## Na2F3 in R-3c
r2SCAN results
density of states within about 0.2 eV of the Fermi level: 1.661 states/eV per atom

## BiCd₂ in P6₃/mmc, pressurized to 1.5 GPa
PBE results
change in volume: -3.201 %

## CsRbAl2BrCl5 in Imm2
HSE06@PBE results
calculated smallest direct gap: 2.828 eV

## GeO₂Pb in Cmc2₁
rev-vdW-DF2 results
volume: 16.5 Å³ per atom

## CoKO₄Si in Cc
PBE+U results
net magnetic moment: 0.00 μB per atom

## rutile (titanium(IV) oxide), ε_biax = +3% in the (100) plane
GFN1-xTB (tight binding) results
remark: without LO-TO splitting
highest zone-center phonon frequency: 642 cm⁻¹
experiment: unstrained TiO2 (rutile, P42/mnm): highest zone-centre phonon = 826 cm⁻¹ (B2g, highest Raman-active mode)

## AsO₆Pb₂Ta in Pmm2
PBE results
remark: doubtful: it includes the strain energy of another functional's geometry
formation energy: -1.69 eV per atom

## L12 FePd₃
r2SCAN results
volume: 14.4 Å³ per atom

## In2GaAs3 in Imm2
r2SCAN results
remark: without LO-TO splitting
highest zone-center phonon frequency: 250 cm⁻¹

## Ta3CN2 in C2/m, -1% uniaxial strain along [100]
PBEsol results
volume: 10.7 Å³ per atom

## PbSi4C7 in P-6, +1.5% uniaxial strain along [1-100]
PET-OMat-S+D3(BJ) (machine-learned potential) results
energy relative to the unstrained cell: 3.916 meV/atom
uniaxial stress, positive in tension: 6.504 GPa

## ordered Hf₀.₅Zr₀.₅O₂ in Pmmn, uniaxially strained by +1% along [100], zero transverse strain
LDA results
mean distance to the nearest neighbour: 2.066 Å
shortest distance from Zr to its first shell of neighbours: 2.068 Å
longest distance from Zr to its first shell of neighbours: 2.338 Å